DFT results

a single W adatom on Mo(110) with Au in a quarter of its top layer by RPBE (remark: not checked against measurements; the adatom is metastable, as it's lower once it enters or rearranges the surface; the added element's arrangement is assumed) -> hopping barrier along the easiest diffusion direction 1.310 eV, Ea for exchange with a surface atom 0.817 eV